Calculated properties

r²SCAN gives a Ga dopant on a Zn site (Ga_{Zn}) (site 2 of 2) in MgZn2O3 (R3) (site fraction 1/8) an a of 5.652 Å, a unit-cell edge length c of 15.60 Å, an average distance from the dopant site to its 4 nearest neighbors of 1.894 Å and a per-atom volume change ΔV/V_0 of 1.224 %.

SevenNet-0 (machine-learned potential) gives a neutral Ge interstitial (Ge_{i}) in Mg4GeSiO8 (P3m1) (vs. pure elements, 28 atoms/cell) a ΔE_f of 4.62 eV.

GGA-PBEsol predicts that a (11-20) slab of NbSi3C4 (P3m1) (6.3 Å slab) has an average distance from each atom to its closest neighbor of 1.845 Å, a film thickness (nucleus to nucleus) of 4.982 Å and a shortest interatomic distance d_min of 1.770 Å.

GGA-PBEsol predicts that a (010) slab of diaspore (HAlO2) (Pnma) (4.3 Å slab) has a γ_surf of 1.82 J/m2. In the lab, HAlO2 (boehmite, Cmcm) shows a mean surface energy of 0.5 J/m² (surface enthalpy).

GGA-PBE gives MgSnGeSiN4 (P1) (remark: doubtful: the cell and its end members may not have kept one structure) a ΔE_mix vs. Pc Mg2GeSiN4 and Pc Sn2GeSiN4 of 127.5 meV/atom.

r²SCAN predicts that a (11-20) slab of Ge4Si3C (P3m1) (5.6 Å slab) has a density of states within about 0.2 eV of the Fermi energy of 0.225 states/eV per atom.

MACE-MPA-0 (machine-learned potential) predicts that a neutral O vacancy in Na3OCl (Pm-3m) (35-atom cell, from the pure elements) has a ΔE_f of 5.32 eV.

HSE gives a P dopant on an O site (P_{O}) (1-fold site) in Pb2CuTeO6 (I4/m) (site fraction 1/30) a computed energy gap between occupied and unoccupied states of 0.951 eV, a total magnetic moment per cell of 6 Bohr magnetons and a maximum spin magnetic moment on a single atom of 0.757 Bohr magnetons.

GGA-PBE predicts that a neutral O vacancy (next to 3 Sn) in SnGeO4 (Pmn21) (24-atom cell) has a mean radial displacement of the defect's first coordination shell (positive outward) of -0.014 Å and a largest atomic shift in the host crystal of 0.143 Å.

vdW-DF2 predicts that CrF3 (R-3c) has a maximum spin magnetic moment on a single atom of 2.739 Bohr magnetons. In the lab, it shows an ordered moment of 3 μB (rhombohedral VF3 type, for Cr, neutron diffraction).

SevenNet-l3i5+D3(BJ) (machine-learned potential) predicts that BiSbSe3 (R3m) has a C44 of 23.91 GPa.

GGA-PBEsol predicts that an Al dopant on a Ti site (Al_{Ti}) (site 2 of 2) in HfZrTi2O8 (Imm2) (25% Al substitution) (remark: doubtful) has a total magnetic moment per cell of 0.484 Bohr magnetons and a maximum spin magnetic moment on a single atom of 0.055 Bohr magnetons.

GGA-PBEsol predicts that the (11-20) surface of ZrRuN2 (R-3m) (6.6 Å film) has a γ_surf of 2.94 J/m2.

WC predicts that Ti2NbVO8 (C222) has a density of states within about 0.4 eV of the Fermi energy of 0.372 states/eV per atom, an electron spin polarization in an energy window around E_F of 78.63 %, a maximum spin magnetic moment on a single atom of 1.531 Bohr magnetons and a ΔE_mix vs. P21 TiVO4 and P21 TiNbO4 of -34.77 meV/atom.

GGA-PBEsol gives Cs2LiCoF6 (R-3m) a formation energy of -2.46 eV per atom.

GGA-PBE gives the (110) surface of FePt2Hg (P4/mmm) (6.1 Å film) a density of states within about 0.2 eV of the Fermi energy of 0.701 states/eV per atom and an electron spin polarization in an energy window around E_F of -57.80 %.